| crystal | space group | case | functional | remark | result |
|---|---|---|---|---|---|
| Sc2Te3 | R-3 | - | HSE | - | calculated smallest direct gap 1.119 eV |
| RbNaMgO2 | - | (001) thin film, around 9 Å in thickness, indices relative to the ordered structure's axes | LDA | - | calculated smallest direct gap 1.502 eV |
| Cu2SiTe3 | Cc | - | LDA | - | calculated smallest direct gap 0.271 eV |
| GeGaSbSe | P3m1 | - | HSE12 | doubtful: the result may owe much to the strain of another method's geometry | calculated smallest direct gap 1.232 eV; hole mass (harmonic mean over directions) 0.383 m_e |
| IrBiSe | P213 | (001) surface, 12.6 Å film | HSE | - | calculated smallest direct gap 0.849 eV |
| SrSbAsO6 | P312 | (11-20) surface, 7.7 Å film | r²SCAN | - | calculated smallest direct gap 2.847 eV |
| Ag2HgGeS3Se | Cm | (010)-oriented surface, thickness t = 11.9 Å | HSE | - | calculated smallest direct gap 1.822 eV |
| Pb2O3 | Pnma | - | WC | - | calculated smallest direct gap 0.626 eV |
| CaZnP | C2/m | - | BEEF-vdW | - | calculated smallest direct gap 0.936 eV |
| ordered In0.5Ga1.5NAs | R3m | (11-20)-oriented surface, thickness t = 5.4 Å | HSE12s+SOC | - | calculated smallest direct gap 1.313 eV |
| CuGePS | R3m | (11-20)-oriented surface, thickness t = 7.5 Å | HSE | - | calculated smallest direct gap 1.556 eV |
| Sc4N2Se3 | C2/m | (010)-oriented surface, thickness t = 3.7 Å | HSEsol | - | calculated smallest direct gap 3.577 eV |
| GaTaO4 | Pnc2 | (110)-oriented surface, thickness t = 8.5 Å | r²SCAN | - | calculated smallest direct gap 3.945 eV |
| CaZnTeO5 | C2/c | - | HSE | - | calculated smallest direct gap 3.866 eV |
| NaSrBi | P-62m | - | sX-LDA | - | calculated smallest direct gap 0.419 eV; hole mass (harmonic mean over directions) 0.127 m_e |
| CsRbTlSb | Imm2 | - | r²SCAN+SOC | doubtful: the gap is so narrow that the bands may be crossed or inverted | calculated smallest direct gap 0.585 eV |
| BeAs2 | P2_1/c | (100)-oriented surface, thickness t = 8.4 Å | optB86b-vdW | - | calculated smallest direct gap 1.095 eV |
| LaVO4 | P4/nbm | (100) surface, 8.6 Å film | HSE | - | calculated smallest direct gap 4.503 eV |
| Sr2ScO3Cl | P4/nmm | (100)-oriented surface, thickness t = 4.1 Å | HSE | - | calculated smallest direct gap 4.741 eV |
| RaCd2P2 | I4/mmm | - | sX-LDA | - | calculated smallest direct gap 0.683 eV; hole mass (harmonic mean over directions) 0.177 m_e |
| TlPS3 | Immm | (110) surface, 15.4 Å film | HISS | doubtful: the k-points may have missed a band edge, or a crossing of bands | calculated smallest direct gap 3.418 eV |
| H4Al2Si2O9 | P1 | isolated sheet, layer number N = 1 | HSE06+D3 | - | calculated smallest direct gap 5.938 eV |
| HgGeSe | Pmn21 | (100) surface, 11.6 Å film | HISS | - | calculated smallest direct gap 0.782 eV |
| CaMg2S3 | P-3m1 | (11-20) surface, 9.4 Å film | HSE | - | calculated smallest direct gap 2.836 eV |